DFT-HSE06 predicts that Ru2ZrSi in Fm-3m, cubic (-2% uniaxial strain parallel to [001]) has a calculated energy gap of 0.68 eV.

HSEsol predicts that ordered AlP0.2As0.6Sb0.2 in Imm2, orthorhombic has a calculated energy gap of 1.66 eV.

DFT-PBEsol gives In2BP3 in I-4m2 (-1.2% biaxial strain in the (001) plane) a lattice constant a of 3.701 Å, a c lattice constant of 17.32 Å, a density ρ of 4.667 g/cm^3, an avg. NN distance rNN of 2.291 Å, a shortest B nearest-neighbour distance of 2.114 Å and a longest B bond length in the first coordination shell of 2.114 Å.

DFT-PBEsol gives NiCrO3 in R-3, rhombohedral an enthalpy of formation of -1.47 eV per atom.

DFT-r2SCAN gives Na2VI3F in Immm a calculated energy gap of 0.89 eV.

BEEF-vdW predicts that Ir2HfB2 in I4/mmm, tetragonal (using the HfCo2B2 cell parameters) has a DOS within ~0.2 eV of EF of 0.387 states/eV per atom.

DFT-r2SCAN gives CaHe2HfF6 in Fm-3m (remark: without LO-TO splitting) an ω_max(Γ) of 639 cm⁻¹.

DFT-HSE06 predicts that InHfN2 in P4/mmm, tetragonal has a DOS within ~0.4 eV of EF of 0.226 states/eV per atom, a highest phonon frequency at q = 0 for the cell used in the calculation of 513.3 cm⁻¹ and a ΔH_mix relative to HfN (Fm-3m) and InN (Fm-3m) of 197.8 meV per atom.

r2SCAN+D3(BJ) predicts that RbCsMgBr4 in I4mm (remark: doubtful) has a hole effective mass (harmonic mean over directions) of 2.349 mₑ.

DFT-PBEsol predicts that PdPt2Cr in P4/mmm, tetragonal has an elastic stiffness coefficient c12 of 202.0 GPa, an elastic stiffness coefficient c13 of 187.6 GPa, an elastic stiffness coefficient c33 of 337.2 GPa, an elastic stiffness coefficient c44 of 127.0 GPa, a maximum local spin moment of 2.699 μB and a Poisson's ratio (Voigt–Reuss–Hill average) of 0.311.

GFN1-xTB (tight binding) gives ordered Sn0.25Si0.25Ge0.5 in P3m1, trigonal (ε = +4.5% along [1-100], all other strain components zero) (remark: without LO-TO splitting) an ω_max(Γ) of 328 cm⁻¹.

SCAN+rVV10 gives ordered Mg0.5Hg0.5O in R-3m, rhombohedral (+2% uniaxial strain parallel to [1-100]) a volume per atom of 13.3 Å3/atom.

DFT-r2SCAN gives ordered Mg0.5Hg0.5S in I-42d, tetragonal a static relative permittivity of 11.9.

DFT-PBEsol predicts that ordered TaSi0.5Ge0.5 in Amm2, orthorhombic has a volume per atom of 15.7 Å3/atom.

DFT-r2SCAN gives L10 AuCu in P4/mmm (-0.8% uniaxial strain along [001]) a density ρ of 14.91 g/cm^3, an avg. NN distance rNN of 2.704 Å and a shortest Cu nearest-neighbour distance of 2.704 Å. When unstrained AuCu (tetra-auricupride, P4/mmm) is measured, the density is 15.03 g/cm³.

PET-OMat-S (machine-learned potential) predicts that GaZn2Y3 in P-3m1, trigonal has a lowest zone-centre optic mode frequency (negative when imaginary) of 84.99 cm⁻¹.

r2SCAN+SOC predicts that Zr2Al in I4/mcm (on the lattice of Zr2Si) has a DOS within ~0.2 eV of EF of 0.927 states/eV per atom.

DFT-PBEsol gives V4GaPb in P4/mmm an elastic stiffness coefficient c33 of 233.1 GPa, an elastic stiffness coefficient c44 of 98.26 GPa, a Poisson's ratio (Voigt–Reuss–Hill average) of 0.275, a vL (polycrystal) of 5.434 km/s, a speed of sound (shear waves, polycrystal) of 3.026 km/s and a ΘD (elastic) of 408.1 K.

PET-MAD-S 1.6 (machine-learned potential) gives HgIn4SeTe2 in P2/m, monoclinic a lowest zone-centre optic mode frequency (negative when imaginary) of 34.04 cm⁻¹.

DFT-HSE06 predicts that AgIrSc2 in P4/mmm, tetragonal has a ΘD (elastic) of 314.2 K.

DFT-HSE06 gives Al2CuAuTe4 in I-42m, tetragonal a calculated minimum direct band gap of 1.266 eV and a hole effective mass (harmonic mean over directions) of 0.247 mₑ.

DFT-r2SCAN gives Sc2SeTe2 in R-3m (+1.5% shear strain between [1-100] and [11-20]) a calculated energy gap of 0.41 eV.

DFT-PBEsol predicts that ScZn2In in P4/mmm has a bulk modulus B0 of 81 GPa.

DFT-r2SCAN gives SnSr2O3Se in Ama2, orthorhombic (remark: doubtful) a hole effective mass (harmonic mean over directions) of 1.135 mₑ.

rVV10 gives MoTiP in Pmmn, orthorhombic (remark: doubtful: it includes the strain energy of another functional's geometry) an enthalpy of formation of -0.62 eV per atom.

DFT-PBEsol gives Ta3HfCN3 in Amm2, orthorhombic (remark: without LO-TO splitting) an ω_max(Γ) of 720 cm⁻¹.

DFT-HSE06 predicts that ordered Rb0.5Na0.5Mg0.25Zn0.75As in Fmm2, orthorhombic has a longest Na bond length in the first coordination shell of 3.179 Å.

DFT-HSE06 predicts that NbTa2Ru3 in Cmmm has a volume per atom of 15.8 Å3/atom.

MACE-MPA-0 (machine-learned potential) gives Zn3InAu2 in P-4m2, tetragonal (remark: without LO-TO splitting) an ω_max(Γ) of 149 cm⁻¹.

HISS gives Rh4Fe in I4/m, tetragonal (remark: not the ground state) a DOS within ~0.4 eV of EF of 0.462 states/eV per atom, a spin polarization around the Fermi energy of -61.85 % and a maximum local spin moment of 3.596 μB.

rigid-ion Morse (force field) gives Ti2Ba3O7 in Fmm2, orthorhombic (under an applied pressure of 5 GPa) a volume per atom of 13.8 Å3/atom.

rSCAN predicts that Ga2KF7 in Cmmm, orthorhombic has a calculated energy gap of 5.02 eV.